Calculated properties

Crystal  Symmetry  System  observed  Functional  Remark  Electron affinity [eV]
lutetium oxide  No. 164  (0001) slab, 11.3 Å slab  Lu2O3 (Ia-3): electron affinity = 2 eV  PBEsol  -  2.7
MoSeTe  No. 51  isolated sheet, thickness of 2 layers  -  PBE+D3(BJ)  -  3.9
TiHgO2Cl2  -  isolated sheet  -  PBE  doubtful  5.7
3R-MoSe2  R3m  sheet, 3 layers  -  r2SCAN+rVV10  doubtful  4.0
boron nitride  No. 187  isolated sheet, 1L  BN (cubic, F-43m): electron affinity = -0.3 eV  LDA  -  1.6
Si2GeN4  No. 11  (010) slab, 6.0 Å slab  -  PBEsol  -  4.8
wurtzite aluminum arsenide  -  (11-20) slab, 10.0 Å slab  AlAs (zincblende, F-43m): electron affinity = 3.5 eV (298 K)  PBEsol  -  4.0
In2SeS  P3m1  sheet, 4 layers  -  HSE06  doubtful  4.6
α-cadmium sulfate  No. 31  (100) slab, 6.6 Å slab  -  HSE06  -  4.2
ordered SnS0.5Se0.5  No. 26  isolated sheet, thickness of 2 layers  -  LDA  doubtful  3.7
GaAl2In3P3As3  No. 8  (010) slab, 6.1 Å slab  -  r²SCAN  -  4.7
CdTiBr3Cl3  -  sheet  -  HSE03  -  5.3
ordered Si0.5Ge0.5O2  No. 113  (100) slab, 6.5 Å slab  -  PBE+D3(BJ)  -  5.5
InTe  -  sheet  -  PBEsol  -  3.8
ordered HgS0.5Se0.5  No. 156  (11-20) slab, 8.5 Å slab  -  LDA  -  5.0
ZrSiC2  R3m  (11-20) surface, 9.9 Å film  -  HSE06@PBE  -  2.5
LaSH  No. 129  (100) slab, 4.1 Å slab  -  PBE  -  2.8
AlGa2N3  No. 156  (11-20) slab, 9.5 Å slab  -  HSE06@PBE  -  3.5
GaAlN2  Cm  (010) surface, 7.9 Å film  -  PBE0@PBE  -  2.9
ordered Hf0.8Zr0.2Se2  No. 12  isolated sheet, thickness of 2 layers  -  r2SCAN+D3(BJ)  -  5.0
Cd2V2O7  C2/m  (110) surface, 5.5 Å film  -  r²SCAN  -  4.6
AlNaAsI  No. 69  (110) slab, 8.8 Å slab  -  LDA  -  3.9
wurtzite magnesium oxide  No. 186  (10-10) slab, 14.3 Å slab  MgO (rocksalt, Fm-3m): electron affinity = 0.85 eV (300 K)  MS2  -  2.3
GeSiCSn  No. 156  (11-20) slab, 7.5 Å slab  -  PBE  -  4.4